Calculated properties

monoclinic hafnia, N-on-O substitution next to a N-on-O substitution, on the O site with 3 Hf neighbours at a mean 2.08 Å and the O site with 3 Hf neighbours at a mean 2.08 Å, net spin 1 μB at charge +1 and 0 μB at charge 0; r2SCAN meta-GGA (remark: it has rearranged away from the named sites; one charge is never the lowest (negative U); such values missed their lab check); spectral width of the emission at T = 0 K (e⁻ capture, initial q = +1): 0.42 eV
diamond cubic silicon, Te at a substitutional site next to Ge at a substitutional site, net spin 1 μB at charge +1 and 0 μB at charge 0; r2SCAN meta-GGA (remark: depends on the cell's size; such values missed their lab check); spectral width of the emission at T = 0 K (e⁻ capture, initial q = +1): 0.04 eV; emission FWHM at 0 K for hole capture in charge state 0: 0.04 eV
4H-silicon carbide, Sc-on-Si substitution next to an O-on-C substitution, on the hexagonal site of C and the quasi-cubic site of Si, net spin 1 μB at charge 0 and 0 μB at charge -1; DD-r2SCAN (remark: such values missed their lab check); emission FWHM at 0 K for hole capture in charge state -1: 0.47 eV